Within rev-vdW-DF2, Si3H8* + I* → SiH3SiH2SiH2* + HI* on Mo3Si(110) (Si termination, precovered with 5.9 I per nm²) (1.35 nm² cell) (remark: the layer rearranges into a higher form than its reference, and a lower one may exist) is found to have a breaking Si-H bond distance at the TS of 2.37 Å, a r(H···I) of the newly forming bond in the transition structure of 1.72 Å, a magnitude of the imaginary vibrational wavenumber at the saddle point, slab kept rigid of 10 cm^-1, a total net Bader charge of the adsorbed species in the TS geometry of 0.03 e and a ZPE correction to Ea,fwd of -0.06 eV.